- aqueous Si-Si bond oxidation reaction Si(SiH3)3-SiH3 + H2SO5 (cluster model of silicon), 3 further explicit waters, etchant at 1 mol/L, its parts already together, one-step oxidation: PBE0-D3(BJ)/SMD//B3LYP-D4 (remark: this method missed its lab check) relative Gibbs energy of the pre-reactive complex (25 °C, separated reactants as zero) 35.4 kJ/mol, Gibbs free energy of activation from the separated reactants, 2 × Si–O formed, Si–Si and O–O broken, 2 H transferred, T = 25 °C 119.2 kJ/mol, Gibbs free energy of the product complex relative to the separated reactants at 25 °C -425.2 kJ/mol
- single-layer PtS2 stacked on polar single-layer Al2Te3 with the α-In2Se3 structure, 2×2 on √3×√3 cells, rotated by 30°, the polar layer strained to fit, the polar layer's dipole towards PtS2, which lies on its fourfold side: r2SCAN+rVV10 (remark: not checked against measurements; rough, as the gap is nearly or fully closed) interlayer BE 13.51 meV/Å², van der Waals gap (distance between facing atomic planes) 3.590 Å, V(top vacuum) − V(bottom vacuum) 1.169 V, charge transfer in electrons from the polar layer to PtS2 6.87 ×10¹² cm⁻²
- amorphous multicomponent oxide with In, Ga and Zn cations in a mole ratio of 1:2:1, Ga atom (neighbours O at 1.86, 1.89, 1.98 and 2.07 Å; H at 1.65 Å; nearest metal Zn at 3.01 Å; 1.65 Å from the defect) at an O vacancy with one H 3.3 Å away (charge -1; as H on metal; the missing O was bonded to 2 Ga and 1 Zn; the metals nearest to the vacant site are In at 1.5 Å, Ga at 1.8 Å, Zn at 2.1 Å, In at 3.2 Å and Ga at 3.3 Å): r2SCAN ΔSCF (remark: not checked against measurements; a learned potential made the glass; metals trap two of the electrons, and in HSE06 such forms are almost never as stable as charge +1; without the cell's charged background, about 0.2 eV higher per unit of positive charge) Ga 2p BE shift vs. mean Ga BE of the defect-free film -0.20 eV
- Al(N(CH3)2)2(Me-amd)* → Al(N(CH3)2)(Me-amd)* + N(CH3)2* on the Al/Ru-terminated RuAl(110) surface, Me-amd: N,N'-dimethylacetamidinate: harmonic transition-state theory on RPBE//rev-vdW-DF2 base-10 logarithm of the per-site reverse rate constant in s⁻¹ at 300 °C and unit coverages -1.7, log10 of the reaction probability per incident gas molecule at 300 °C -16.1